First-principles data

formula; symmetry; system; method; remark; result
Ga7AlAs8; F-43m; O on As's site, site 16e at 0.38 0.38 0.38; r²SCAN with HSE06 band edges; -; "unpaired electrons (charge +1) 0.00; unpaired electrons (charge 0) 1; unpaired electrons (charge -1) 0.00"
Rb2Cd(SeO3)2; R-3m; cadmium-on-rubidium antisite; r²SCAN with HSE06 band edges; -; "unpaired electrons (charge +1) 0.00; unpaired electrons (charge 0) 1; unpaired electrons (charge -1) 0.00"
ZnInPS; R3m; indium-site tin; r²SCAN with HSE06 band edges; further charges may be stable; "unpaired electrons (charge +1) 0.00; unpaired electrons (charge 0) 1"
ordered Hg0.5Cd0.5Te; P3m1; cadmium-site manganese; r²SCAN+rVV10 with HSE06 band edges; -; unpaired electrons (charge 0) 5